Formula, System, Method, Remark, Result
CH3CH2OH adsorbed on Ru(0001) precovered with 3.1 Me-amd per nm², "1.59 nm² cell, Me-amd: N,N'-dimethylacetamidinate", rev-vdW-DF2, -, longest C–H bond in the adsorbed species 1.11 Å; intramolecular C–C bond length of the adsorbed species 1.52 Å; carbon–oxygen bond length in the adsorbate 1.43 Å; oxygen–hydrogen bond length in the adsorbate 1.00 Å
Si-terminated tetragonal WSi2(112) with 12.9 O per nm² preadsorbed plus a further adsorbed O atom, simulation cell of 1.24 nm² in the surface plane, r²SCAN+rVV10//rev-vdW-DF2, "the same calculation in rev-vdW-DF2 missed its lab check on clean surfaces; the surface itself rearranges; the layer rearranges into a higher form than its reference, and a lower one may exist; may include a further rebuilding of the surface", ΔEf [H2O(g)/H2(g) reference] -1.19 eV; change in E_ads with respect to the pristine surface (positive = less strongly bound) -0.12 eV
HfO2 (polar orthorhombic Pca2₁) doped with Na on 6.25% of the cation sublattice and charge-balanced by vacancies on 4.69% of O sites, "zero external stress, one Hf30Na2O61 SQS supercell, one domain, index 1 for the long axis and 3 for the polar axis, pointing along P relative to fluorite", r²SCAN+rVV10, not checked against measurements, piezoelectric tensor element e31 1.02 C m⁻²; piezoelectric tensor element e32 -1.00 C m⁻²; piezoelectric tensor element e15 0.26 C m⁻²; piezoelectric tensor element e24 0.83 C m⁻²
Mn substituting for Ni at the Σ11 (113)[1-10] symmetric tilt grain boundary in fluorite NiSi2, "substituting on the most open Ni site, one solute atom per 0.72 nm²", DFT (r2SCAN), not checked against measurements, segregation energy relative to a substitutional site in bulk NiSi2 (negative = favorable segregation) 0.63 eV
cation–anion co-doped tetragonal Hf0.5Zr0.5O2 (P42/nmc) with La on 12.5% of cation sites and F on 6.25% of anion sites, "zero external stress, random alloy modelled by one Hf14Zr14La4O60F4 SQS", DFT (PBEsol), "not checked against measurements; the tetragonal cell is distorted, and is tetragonal only on average", mean electronic dielectric constant 5.10
a-InGaO (In:Ga = 2:1), "In atom (neighbours O at 1.99, 2.20, 2.21 and 2.59 Å; H at 2.07 Å; nearest metal Ga at 3.02 Å; 1.75 Å from the defect) with the most spin in its sphere at an O vacancy holding one H (charge 0; as H on metal; the missing O was bonded to 2 In and 2 Ga; nearest metals In at 1.8 Å, Ga at 2.1 Å, In at 2.5 Å, Ga at 2.9 Å and In at 3.0 Å)", HSE06 on r²SCAN geometries, not checked against measurements; a learned potential made the glass; it may ionize in a larger cell; this method's Ga and In couplings were 30 to 70% too small in two measured radicals; the isotropic part lacks core polarization; this form is never the stable one in HSE06, A_iso(¹¹⁵In) 3315 MHz; ¹¹⁵In HFCC (smallest-magnitude principal component) 3233 MHz; intermediate-magnitude principal value of the ¹¹⁵In hyperfine tensor 3236 MHz; ¹¹⁵In hyperfine coupling tensor principal component (largest in magnitude) 3475 MHz
cleavage of the Si–Cl bond in Si(SiH3)3–Cl (a cluster model of halogen-etched silicon) by NH3 in aqueous solution, "3 extra explicit H2O, [etchant] = 1 M, associative pathway", ωB97M-V/SMD//B3LYP-D4, "this method missed its lab check; no saddle was found, so a constrained structure stands in for it", "TS2 electronic energy (Si-Cl bond breaks, vs. free reactants) -31.7 kJ mol⁻¹"
monoclinic (P21/c) ZrO2 with Se on 3.12% of the anion sites, "stress-free, Zr32O62Se2 cell", r²SCAN+rVV10, not checked against measurements, mean electronic dielectric constant 5.23
reactant complex of the gas-phase ligand exchange Sb(N(CH3)2)3 + SiH2Cl2 → Sb(N(CH3)2)2Cl + SiH2ClN(CH3)2, singlet state, ωB97X-D3(BJ), -, interatomic distance R(Sb-N) for the bond cleaved during the reaction 2.14 Å; Mayer bond index of the Sb-N bond that the reaction cleaves 0.63; interatomic distance R(Si-Cl) for the bond cleaved during the reaction 2.10 Å; Mayer bond index of the Si-Cl bond that the reaction cleaves 0.99; Sb–Cl distance (bond formed in the reaction) 3.20 Å; Sb–Cl Mayer BO (bond made in the reaction) 0.10
Y at the Σ13 (320) symmetric tilt grain boundary about [001] in fcc Cu, one impurity atom per 0.69 nm², DFT (PBEsol), the same calculation in r2SCAN missed its lab check, "ΔE_seg for the most stable segregation site, bulk Cu substitutional reference (negative = attractive) -1.79 eV"
initially unpassivated ZrN(100) with oxygen adsorbed to an areal density of 9.5 atoms/nm², "reaction 1/2 O2(g) → O(surface), lateral cell area of 0.84 nm²", rev-vdW-DF2//r²SCAN+rVV10, "not checked against measurements; a rebuilt layer, which a real surface needn't reach; the slab may be too thin", average reaction energy from zero to this coverage -3.85 eV; mean energy change of the reaction on going from 7.2 nm⁻² to this coverage -3.45 eV
tetragonal polymorph of Hf0.75Zr0.25O2 (P42/nmc) with germanium replacing 3.12% of the host cations, "zero external stress, random alloy modelled by one Hf23Zr8GeO64 SQS", HSE06 on r²SCAN+rVV10 geometries, not checked against measurements, "highest occupied state relative to that of the ferroelectric Pca2_1 phase (anion alignment) -0.13 eV; CBM relative to the polar Pca21 phase's CBM, anion-aligned 0.32 eV"